First-principles data

## TaN/Al0.67Sc0.33N/TaN stack in short circuit ((0001)-oriented wurtzite film, Ta-terminated (111) electrodes), 8 cation planes thick, ordered alloy with zigzag chains of the rarer cation, rock-salt TaN strained to fit the film, abrupt single-domain model, polarized from bottom to top, with one N moved from the film's outermost layer into the electrode at the top interface, one per 55 Å², neutral cell
r²SCAN+rVV10 results
remark: not checked against measurements; the electrode is strained by up to 5.4%; an electrode reconstructed; the defect may be spread over several sites
energy cost of moving the N atom from the film into the electrode: 1.93 eV
Bader electron transfer from the defect to the bottom electrode atoms: -0.47
Bader electron transfer from the defect to the top electrode atoms: 0.13
q_Bader of the moved N: -1.62 e
distance of the displaced N past the first metallic plane of the electrode: 2.22 angstrom